{"compound": "tetragonal VTi4Ge3", "space_group": "I4/mcm, No. 140", "system": "-1.2% uniaxial strain parallel to [110]", "method": "PET-OMAD-S (machine-learned potential)", "strain energy per atom [meV/atom]": 1.739, "σ (uniaxial, tension positive) [GPa]": -3.107}
{"compound": "cubic SrCsH3", "space_group": "Pm-3m, No. 221", "system": "[001] axis strained by +2%, remaining dimensions unchanged", "method": "r2SCAN", "strain energy per atom [meV/atom]": 0.803, "σ (uniaxial, tension positive) [GPa]": 0.866}